Simulation summary

vdW-DF-cx run on MnAgCuAl (F-43m) finished: total magnetic moment per atom = 0.90 μ_B/atom
DFT-r2SCAN run on Rh₃Co₂Ru₃ (Pmm2), +4.5% shear strain between [010] and [001] finished: total magnetic moment per atom = 0.59 μ_B/atom
DFT-PBEsol run on NbTiCrN₃ (P3m1) finished: total magnetic moment per atom = 0.38 μ_B/atom
TM run on Na3MoO4 (I-42m) finished: total magnetic moment per atom = 0.12 μ_B/atom
DFT-PBEsol run on Ni₂Co₃Ti (Amm2) finished: total magnetic moment per atom = 0.55 μ_B/atom
DFT-PBEsol run on VTiCdO₄ (Cm), on the lattice of MnTiVO4 finished: total magnetic moment per atom = 0.32 μ_B/atom
WC run on OsMn₂Si (F4̄3m) finished: total magnetic moment per atom = 0.51 μ_B/atom
DFT-PBEsol run on Co₄Ir (I4/m) finished: total magnetic moment per atom = 1.01 μ_B/atom
OFR2 run on Rh₂MnSeO₈ (P2/m) finished: total magnetic moment per atom = 0.23 μ_B/atom
DFT-PBEsol run on NiRh₄Sr₂P₃ (P4̄m2), -1% biaxial strain in the (100) plane finished: total magnetic moment per atom = 0.03 μ_B/atom
DFT-PBEsol run on NiPd₃Fe₄ (I4/mmm), -1.6% biaxial strain in the (001) plane finished: total magnetic moment per atom = 1.60 μ_B/atom
DFT-PBEsol run on CoTa (P4/mmm) (remark: not the ground state) finished: total magnetic moment per atom = 0.83 μ_B/atom
MVS run on Co2WAl2 (I4/mmm) finished: total magnetic moment per atom = 0.80 μ_B/atom
DFT-PBEsol run on Au₇Mn (I4/mmm) finished: total magnetic moment per atom = 0.00 μ_B/atom
DFT-r2SCAN run on Al₂Fe₂Y (I4/mmm) finished: total magnetic moment per atom = 0.77 μ_B/atom
HSEsol run on PtNi₃Mn (I4mm), on the lattice of MnNi3Co finished: total magnetic moment per atom = 1.31 μ_B/atom
DFT-HSE06 run on Pt₂MoSe₆ (C2/m) finished: total magnetic moment per atom = 0.23 μ_B/atom
MS-B86bl run on Ni₅AgCo₂ (P2) finished: total magnetic moment per atom = 0.87 μ_B/atom
DFT-r2SCAN run on Mn₃CrNb₄ (P4/mmm) finished: total magnetic moment per atom = 0.38 μ_B/atom
WC run on Fe₂Mn₄GeSi (P4̄m2), -3.6% biaxial strain in the (001) plane (remark: doubtful) finished: total magnetic moment per atom = 0.52 μ_B/atom
DFT-HSE06 run on Al₃Cu₂Co₂ (I4mm) finished: total magnetic moment per atom = 0.37 μ_B/atom
HSE12 run on RuLuBa₂O₆ (Fm3̄m), started as P-1 (remark: not the ground state) finished: total magnetic moment per atom = 0.30 μ_B/atom
DFT-PBEsol run on Ni₅Pt (P6̄2m) finished: total magnetic moment per atom = 0.59 μ_B/atom
vdW-DF-cx run on ZnMn2CrO6 (R3) finished: total magnetic moment per atom = 0.40 μ_B/atom